First-principles data

Formula	Space group	Case	Functional	Result
MgAgZnSn	#216	-	PET-OMAD-S (machine-learned potential)	elastic stiffness coefficient c<sub>11</sub> 50.17 GPa; elastic stiffness coefficient c<sub>12</sub> 75.76 GPa; elastic stiffness coefficient c<sub>44</sub> 6.61 GPa
GaS	#216	-	PBEsol+D3(BJ)	density of states at the Fermi energy 0.810 states/eV per atom; mean Fermi speed 3.679 10⁵ m/s
CdHgSTe	P2	-1.5% biaxial strain in the (100) plane	PBE	a 7.901 Å; lattice constant b 4.278 Å; lattice parameter c 9.876 Å; calculated density 7.057 g/cm3; mean nearest-neighbour (NN) spacing 2.633 Å; shortest Cd nearest-neighbour distance 2.528 Å
ordered In<sub>0.5</sub>Ga<sub>0.5</sub>Te	#23	-	PBE	distance from Te to its farthest first-shell neighbor 2.851 Å